Compound, Space group, Functional, Mn 3d projected DOS at the Fermi level (states/eV per Mn atom), Ge 4s projected DOS at the Fermi level (states/eV per Ge atom), Ge 4p projected DOS at the Fermi level (states/eV per Ge atom)
Mn₂Ge, "P6₃/mmc, no. 194", r2SCAN meta-GGA, 0.44, 0.027, 0.20